Simulation summary

Q: What does r²SCAN give for tetragonal TiNbCSi (P4/mmm, #123)?
A: The calculated band gap is 0.0 eV.

Q: What does LDA give for cubic PbZr3Ba4O12 (Im-3m, #229)?
A: The formation energy is -3.3 eV per atom.

Q: What does GGA-PBE give for orthorhombic barium monosilicide (Cmcm, #63) (pressure: 1.5 GPa)?
A: The longest distance from Ba to its first shell of neighbours is 4.142 Å and the change in volume is -4.099 %.

Q: What does GGA-PBE give for delta3-molybdenum mononitride (-2% (0001) biaxial strain)?
A: The energy relative to the unstrained cell is 16.53 meV/atom and the mean in-plane stress, positive in tension is -12.84 GPa.

In the lab, GaMn3C (cubic, Pm-3m) shows an ordered moment of 1.8 μB (for Mn, 4.2 K).
Q: What does r²SCAN give for antiperovskite GaMn3C (magnetic moments reversed on every other (111) plane)?
A: The density of states within about 0.4 eV of the Fermi level is 0.759 states/eV per atom and the largest spin moment on one atom is 2.423 μB.

Q: What does WC give for monoclinic AgSc2NaO4 (C2/m, #12)?
A: The volume is 12 Å³ per atom.

Task: estimate the GGA-PBE result for WMoCuAl5 (P4/mmm) (+3% biaxial strain in the (110) plane).
Answer: energy relative to the unstrained cell 28.77 meV/atom and mean in-plane stress, positive in tension 9.819 GPa

Task: estimate the PET-OMat-S (machine-learned potential) result for monoclinic ordered Li2Si0.5Ge0.5O3 (Cm, #8) (-1.2% uniaxial deformation along [001]).
Answer: energy relative to the unstrained cell 0.524 meV/atom and uniaxial stress, positive in tension -1.324 GPa

Q: What does MACE-MPA-0 (machine-learned potential) give for TiTaWCo9 (P4mm)?
A: The elastic constant C44 is 151.1 GPa.

Task: estimate the PBE0@PBE result for monoclinic In3Se2S (Cm, #8).
Answer: calculated smallest direct gap 1.587 eV

Q: What does LDA give for tetragonal ordered SnCdSe1.5Te0.5 (P4/mmm, #123) (cell parameters taken from Sn2Ge2Se3Te)?
A: The density of states within about 0.2 eV of the Fermi level is 0.198 states/eV per atom.

Q: What does vdW-DF-cx give for rock-salt lanthanum arsenide (+3% (001) biaxial strain)?
A: The energy relative to the unstrained cell is 26.33 meV/atom and the mean in-plane stress, positive in tension is 4.461 GPa.

Q: What does rev-vdW-DF2 give for trigonal Ge2As2Te5 (P-3m1, #164) (+1.5% (0001) biaxial strain)?
A: The strain normal to the (0001) plane is -1.677 %.

Q: What does mBJ give for MgBe2H6 (C222)?
A: The calculated smallest direct gap is 7.375 eV.

Q: What does optB86b-vdW give for TaSbSe5 (I4mm) (remark: doubtful: it includes the strain energy of another functional's geometry)?
A: The formation energy is 0.2 eV per atom.

Task: estimate the r²SCAN result for monoclinic ordered Mg0.5Zn0.5Te (Cm, #8).
Answer: volume 31 Å³ per atom